HSE06 predicts that Pb$_4$S$_3$Br$_2$ (space group Cmcm) has a theoretical bandgap of 1.94 eV.